| formula | space group | case | functional | remark | E_form [eV] |
|---|---|---|---|---|---|
| SrCo2Ga3 | Cmcm, #63 | neutral native Co interstitial, 24-atom simulation cell, with respect to the elemental phases | PET-OMat-S (machine-learned potential) | - | 2.13 |
| Nb4IrPd3Si4 | Pm, #6 | neutral antisite Pd on the Nb sublattice (site 2 of 4), 24-atom simulation cell, with respect to the elemental phases | PET-OMat-S (machine-learned potential) | - | 0.91 |
| Ga7P2As4Sb | Cm | neutral P-on-Ga antisite (site 7 of 7), 42-atom cell, from the pure elements | rMS-RPBEl | doubtful: it includes the strain energy of another functional's geometry | 2.71 |
| In5GaPSb5 | Cm, #8 | neutral In monovacancy (site 1 of 5), 36-atom simulation cell, with respect to the elemental phases | DFT (r2SCAN) | doubtful | 2.56 |
| Mg6RhAg | I4/mmm, #139 | neutral Rh monovacancy, 72-atom simulation cell, with respect to the elemental phases | TM | doubtful: it includes the strain energy of another functional's geometry | 1.43 |
| CaMg2Zn9 | C2/m, #12 | neutral antisite Ca on the Mg sublattice, 36-atom simulation cell, with respect to the elemental phases | DFT (LDA) | doubtful: it includes the strain energy of another functional's geometry | -0.64 |
| Li3CuCl4 | R3m | neutral Cu vacancy, 32-atom cell, from the pure elements | MACE-MPA-0 (machine-learned potential) | - | -0.14 |
| Y5ScAl4 | P4/mmm, #123 | neutral Sc monovacancy, 40-atom simulation cell, with respect to the elemental phases | hybrid DFT (HSE06) | doubtful: it includes the strain energy of another functional's geometry | 1.59 |
| BaAlSiF | P4/nmm | neutral Si vacancy, 32-atom cell, from the pure elements | hybrid DFT (HSE06) | doubtful: it includes the strain energy of another functional's geometry | 1.34 |
| LaY2Cu2Al7 | C2/m, #12 | neutral antisite La on the Cu sublattice, 36-atom simulation cell, with respect to the elemental phases | DFT-PBEsol | - | 3.10 |
| In5AlAs6 | Pm, #6 | neutral antisite Al on the In sublattice (site 4 of 5), 24-atom simulation cell, with respect to the elemental phases | MACE-MPA-0 (machine-learned potential) | - | -0.34 |
| CdAs2 | Pna2_1, #33 | neutral As monovacancy (site 2 of 2), 24-atom supercell, Cd-rich conditions | r²SCAN+rVV10 | - | 1.98 |
| HgZn2S2Se | P3m1, #156 | neutral antisite Zn on the Hg sublattice (next to 1 S and 3 Se), 36-atom simulation cell, with respect to the elemental phases | PET-MAD-S 1.6 (machine-learned potential) | - | -1.61 |
| Mg5CuZn4 | P4/mmm, #123 | neutral antisite Mg on the Zn sublattice (14-fold site), 40-atom simulation cell, with respect to the elemental phases | MACE-MPA-0 (machine-learned potential) | - | 0.35 |
| β-CaB2H8 | P4_2/m, #84 | neutral Li at an interstitial site, 44-atom simulation cell, with respect to the elemental phases | vdW-DF3-opt2 | - | 0.85 |
| La4CuZn | P4/mmm, #123 | neutral antisite La on the Zn sublattice, 24-atom simulation cell, with respect to the elemental phases | rev-vdW-DF2 | doubtful: it includes the strain energy of another functional's geometry | 1.39 |
| Cd3Sn3WO12 | R3, #146 | neutral native O interstitial, 38-atom simulation cell, with respect to the elemental phases | hybrid DFT (HSE06) | - | 1.07 |
| AuGaSe2 | P42/m | neutral Ga vacancy, 32-atom cell, from the pure elements | DFT-PBEsol | - | 3.20 |
| SnGe11 | Pmm2, #25 | neutral Ge monovacancy (site 3 of 7), 24-atom supercell, Ge-rich conditions | TPSS | doubtful: it includes the strain energy of another functional's geometry | 1.28 |
| CuIn2Se3Cl | P1, #1 | neutral In monovacancy (site 2 of 2), 35-atom simulation cell, with respect to the elemental phases | DFT (r2SCAN) | - | 2.70 |
| CdHg2Te3 | Pmm2, #25 | neutral Hg monovacancy (site 3 of 3), 24-atom simulation cell, with respect to the elemental phases | DFT-PBEsol | doubtful | 1.70 |
| K2CdSnS4 | C2, #5 | neutral native K interstitial, 32-atom simulation cell, with respect to the elemental phases | DFT (LDA) | doubtful: it includes the strain energy of another functional's geometry | -0.79 |
| YbAl2Ge2 | P-3m1, #164 | neutral native Al interstitial, 30-atom simulation cell, with respect to the elemental phases | PET-OMat-S (machine-learned potential) | doubtful: it relaxed to a cell whose proportions differ from the given one's by over 8% | 1.32 |
| SrPb3Ti4O12 | Amm2, #38 | neutral O monovacancy (site 3 of 5), 40-atom simulation cell, with respect to the elemental phases | r²SCAN+rVV10 | - | 5.65 |
| Ba3Zn4Ge2 | C2/m | neutral B interstitial, 27-atom cell, from the pure elements | PET-OMAD-S (machine-learned potential) | - | 1.97 |
| Ag3TaSSe3 | R3m, #160 | neutral native Ag interstitial, 32-atom simulation cell, with respect to the elemental phases | DFT (LDA) | doubtful: it includes the strain energy of another functional's geometry | 1.37 |
| HfNi9Si2 | P4/mmm, #123 | neutral Ni monovacancy (site 2 of 4), 48-atom simulation cell, with respect to the elemental phases | SevenNet-0 (machine-learned potential) | - | 0.76 |
| Ba2Mg3Zn | R-3m | neutral H interstitial, 24-atom cell, from the pure elements | DFT-PBEsol | - | -0.41 |
| ordered Sr0.75Ca0.25Al2 | Cm, #8 | neutral Al monovacancy (site 2 of 4), 36-atom simulation cell, with respect to the elemental phases | PET-OMAD-S (machine-learned potential) | - | 1.27 |
| AcHgO6I | P312, #149 | neutral native I interstitial, 27-atom simulation cell, with respect to the elemental phases | SevenNet-0 (machine-learned potential) | - | 1.66 |
| Mg5NiO6 | C2/m, #12 | neutral O monovacancy (site 2 of 2), 36-atom simulation cell, with respect to the elemental phases | WC | doubtful: it includes the strain energy of another functional's geometry | 6.01 |
| In2Ga2Se3Te | Pm | neutral Se vacancy (site 2 of 6), 32-atom cell, from the pure elements | r²SCAN+rVV10 | - | 2.64 |